## Ca2CoO4 in Immm
r2SCAN+U results
maximum spin moment within an atomic sphere: 1.17 Bohr magnetons

## Gd2NpN4 in Pbam
HSE results
theoretical bandgap energy: 2.19 eV